Calculated properties

Within HSE06, NaV3O6 in P-6, no. 174 is found to have a calculated E_gap of 0.00 eV. Within r2SCAN+rVV10, Pt2Se in P4/nmm, no. 129 is found to have a ρ of 14.67 g/cm3, a formation energy ΔE_cp relative to the most competing phases of 277 meV atom⁻¹, a cohesion energy of 4.98 eV per atom and a DOS at the Fermi level of 1.06 per eV per atom. Within r2SCAN+rVV10, PtSb2S4 in P4/ncc, no. 130 is found to have a ρ of 5.50 g/cm3, a formation energy ΔE_cp relative to the most competing phases of 22 meV atom⁻¹ and a cohesion energy of 3.79 eV per atom. CsK2LiGe2Si2 in Pnma, no. 62 was studied in HSE06, where its calculated direct band gap equals 2.01 eV and its calculated E_g (with SOC) equals 1.91 eV.